Calculations on Al2Te2O5(TeO3)2 in P1 with HSE06, of the electrons alone, at long wavelengths yield a birefringence of 0.141 and a refractive index of 1.683.

Calculations on Al₂SbAs in I4̄2d, #122 with HSEsol, of the electrons alone, at long wavelengths yield a birefringence of 0.001 and a refractive index of 3.046.

With HSEsol, of the electrons alone, at long wavelengths, we obtain for Ba₃Al₂P₄ in Pnma, #62 a birefringence of 0.087 and a refractive index of 2.781.

In the lab, BaO (Fm-3m) shows a refractive index of 1.98 (rock-salt, at 589 nm). With r2SCANh, of the electrons alone, at long wavelengths, we obtain for rock-salt barium monoxide a birefringence of 0.000 and a refractive index of 1.927.

With HSE06, on the structure from r2SCAN+U, of the electrons alone, at long wavelengths, we obtain for HfV₂O₆ in C2/m, #12 a birefringence of 0.134 and a refractive index of 2.022.

With r2SCAN0, of the electrons alone, at long wavelengths, we obtain for Zn₃Ta₂O₈ in C2/c, #15 a birefringence of 0.059 and a refractive index of 1.916.

Calculations on ZnAlSbTe in R3m, #160 with HSEsol, of the electrons alone, at long wavelengths yield a birefringence of 0.020 and a refractive index of 2.955.

Measurements on Ca3Ti2O7 (Cmc21) find a refractive index of 2.22 (at 589 nm, greatest principal value, annealed at 1200 C). With r2SCANh, of the electrons alone, at long wavelengths, we obtain for Ca₃Ti₂O₇ in Cmc2₁, #36 a birefringence of 0.033 and a refractive index of 2.140.